With r2SCAN+rVV10, we obtain for InAl4N5 (P21) a mean linear thermal expansion coefficient at 300 K within the full quasi-harmonic approximation (r2SCAN) of 3.4 ppm/K, a dispersion-corrected r²SCAN fraction of the positive part of CTE(300 K) compensated by modes with γi < 0 of 1 % and a strength of the thermoelastic relaxation at 300 K calculated with r²SCAN including dispersion interactions of 2.45 parts per thousand. Calculations on Al3W4B4 (Immm, #71) with r2SCAN+rVV10 yield a mean linear thermal expansion coefficient at 300 K within the full quasi-harmonic approximation (r2SCAN) of 6.2 ppm/K and a proportion of the positive part of the thermal expansion coefficient α at 300 K cancelled by phonons with Grüneisen parameter γ < 0, from the r2SCAN functional of 0.00 %. With r2SCAN, we obtain for Na7Sr8Mg9 (P-3m1) a mean linear thermal expansion coefficient at 300 K within the full quasi-harmonic approximation (r2SCAN) of 30.9 ppm/K, a proportion of the positive part of the thermal expansion coefficient α at 300 K cancelled by phonons with Grüneisen parameter γ < 0, from the r2SCAN functional of 0.00 % and an adiabatic temperature change with pressure dT_ad/dP (300 K, r2SCAN) of 21.4 K/GPa. With r2SCAN, we obtain for 2H-cuprous aluminate (P63/mmc, #194) a mean linear thermal expansion coefficient at 300 K within the full quasi-harmonic approximation (r2SCAN) of 6.6 ppm/K, a proportion of the positive part of the thermal expansion coefficient α at 300 K cancelled by phonons with Grüneisen parameter γ < 0, from the r2SCAN functional of 0.00 % and a lattice heat conductivity over linear thermal expansivity (λ_lat/α) at 300 K with the r2SCAN functional of 9.84 MW/m. Experimentally, CuAlO2 (delafossite, R-3m) has a linear thermal expansion coefficient of 4.1 10⁻⁶/K (along c, 298 to 1273 K). Calculations on germanium nitride (P-43m, #215) with r2SCAN yield a mean linear thermal expansion coefficient at 300 K within the full quasi-harmonic approximation (r2SCAN) of 2.9 ppm/K and a proportion of the positive part of the thermal expansion coefficient α at 300 K cancelled by phonons with Grüneisen parameter γ < 0, from the r2SCAN functional of 6 %. With r2SCAN, we obtain for NiGe2O6 (P42/mnm, #136) a mean linear thermal expansion coefficient at 300 K within the full quasi-harmonic approximation (r2SCAN) of 5.5 ppm/K, a proportion of the positive part of the thermal expansion coefficient α at 300 K cancelled by phonons with Grüneisen parameter γ < 0, from the r2SCAN functional of 0.00 % and a lattice heat conductivity over linear thermal expansivity (λ_lat/α) at 300 K with the r2SCAN functional of 6.63 MW/m. Calculations on SnCu5 (F-43m, #216) with r2SCAN yield a mean linear thermal expansion coefficient at 300 K within the full quasi-harmonic approximation (r2SCAN) of 28.8 ppm/K and a proportion of the positive part of the thermal expansion coefficient α at 300 K cancelled by phonons with Grüneisen parameter γ < 0, from the r2SCAN functional of 0.00 %. Calculations on calcium orthovanadate (C2/c, #15) with r2SCAN yield a mean linear thermal expansion coefficient at 300 K within the full quasi-harmonic approximation (r2SCAN) of 13.4 ppm/K and a proportion of the positive part of the thermal expansion coefficient α at 300 K cancelled by phonons with Grüneisen parameter γ < 0, from the r2SCAN functional of 2 %. Measurements on Ca3V2O8 (II, trigonal, R3c) find a linear thermal expansion coefficient of 11.8 10⁻⁶/K (along c, 293 K). Calculations on Cu10Hf7 (Cmce, #64) with r2SCAN yield a mean linear thermal expansion coefficient at 300 K within the full quasi-harmonic approximation (r2SCAN) of 10.2 ppm/K, a proportion of the positive part of the thermal expansion coefficient α at 300 K cancelled by phonons with Grüneisen parameter γ < 0, from the r2SCAN functional of 0.00 % and a thermal stress σth per kelvin on Si (α from r2SCAN) of 1.65 MPa/K. Calculations on NbAlO3 (P-6m2, #187) with r2SCAN yield a mean linear thermal expansion coefficient at 300 K within the full quasi-harmonic approximation (r2SCAN) of 5.1 ppm/K, a proportion of the positive part of the thermal expansion coefficient α at 300 K cancelled by phonons with Grüneisen parameter γ < 0, from the r2SCAN functional of 0.00 %, a minimum principal CTE α_min at 300 K (r2SCAN) of 2.5 ppm/K and a largest principal thermal expansion coefficient at 300 K calculated with r2SCAN of 9.8 ppm/K. Calculations on Nb2MgO4 (Pnnm, #58) with r2SCAN yield a mean linear thermal expansion coefficient at 300 K within the full quasi-harmonic approximation (r2SCAN) of 6.7 ppm/K, a proportion of the positive part of the thermal expansion coefficient α at 300 K cancelled by phonons with Grüneisen parameter γ < 0, from the r2SCAN functional of 0.00 % and a lattice heat conductivity over linear thermal expansivity (λ_lat/α) at 300 K with the r2SCAN functional of 4.52 MW/m. With r2SCAN, we obtain for GaCu3 (P63/mmc, #194) a mean linear thermal expansion coefficient at 300 K within the full quasi-harmonic approximation (r2SCAN) of 18.9 ppm/K, a proportion of the positive part of the thermal expansion coefficient α at 300 K cancelled by phonons with Grüneisen parameter γ < 0, from the r2SCAN functional of 0.00 % and a Young's modulus × (r2SCAN average linear CTE at 300 K)² of 39.1 J/(m³ K²).